DFT results

r2SCAN+rVV10 run on Ag₂HgGeTe₂S₂ (C2), self-trapped electron (remark: no self-trapped carrier was found) finished: energy gain of the trapped state over the delocalized state = 0.00 eV
r²SCAN run on lithium hexafluoroantimonate (R3̄), self-trapped electron finished: energy gain of the trapped state over the delocalized state = 1.34 eV, Ec − Et = 3.38 eV, energy cost of the lattice distortion = 2.04 eV, migration barrier = 0.72 eV
r²SCAN run on RuAsTe (P2₁/c), self-trapped electron (remark: no self-trapped carrier was found) finished: energy gain of the trapped state over the delocalized state = 0.00 eV
r²SCAN run on AcScF₆ (R3̄), self-trapped electron finished: energy gain of the trapped state over the delocalized state = 1.68 eV, Ec − Et = 3.64 eV, energy cost of the lattice distortion = 1.96 eV
r²SCAN run on delafossite AgScO2 (R-3m), self-trapped electron (remark: no self-trapped carrier was found) finished: energy gain of the trapped state over the delocalized state = 0.00 eV
r2SCAN+rVV10 run on MgAl2Se4 (R-3m), self-trapped hole finished: energy gain of the trapped state over the delocalized state = 0.06 eV, level position above the VBM = 0.54 eV, energy cost of the lattice distortion = 0.48 eV
r²SCAN run on Cu2InAlS4 (I-42m), self-trapped electron (remark: no self-trapped carrier was found) finished: energy gain of the trapped state over the delocalized state = 0.00 eV
r²SCAN run on wurtz-kesterite copper zinc silicon sulfide, self-trapped electron (remark: no self-trapped carrier was found) finished: energy gain of the trapped state over the delocalized state = 0.00 eV
r2SCAN+rVV10 run on actinium chloride (P6₃/m), self-trapped hole finished: energy gain of the trapped state over the delocalized state = 0.78 eV, level position above the VBM = 2.50 eV, energy cost of the lattice distortion = 1.72 eV, migration barrier = 0.25 eV
r2SCAN+rVV10 run on AgZnInTe₃ (Cm), self-trapped electron (remark: no self-trapped carrier was found) finished: energy gain of the trapped state over the delocalized state = 0.00 eV
r²SCAN run on Mg₃HgO₄ (Cmmm), self-trapped hole finished: energy gain of the trapped state over the delocalized state = 0.34 eV, level position above the VBM = 1.29 eV, energy cost of the lattice distortion = 0.95 eV, migration barrier = 0.21 eV
r²SCAN run on Cu₂P₇ (C2/m), self-trapped hole (remark: no self-trapped carrier was found) finished: energy gain of the trapped state over the delocalized state = 0.00 eV
r²SCAN run on Mg₂ZnO₃ (Cmc2₁), self-trapped electron (remark: no self-trapped carrier was found) finished: energy gain of the trapped state over the delocalized state = 0.00 eV
r²SCAN run on SrCuScSe₂S (Cmcm), self-trapped electron (remark: no self-trapped carrier was found) finished: energy gain of the trapped state over the delocalized state = 0.00 eV
r²SCAN run on NdBi₂O₄I (P4/mmm), self-trapped hole (remark: no self-trapped carrier was found) finished: energy gain of the trapped state over the delocalized state = 0.00 eV
r²SCAN run on CuGa₃As₂Se₂ (P4̄m2), self-trapped hole (remark: no self-trapped carrier was found) finished: energy gain of the trapped state over the delocalized state = 0.00 eV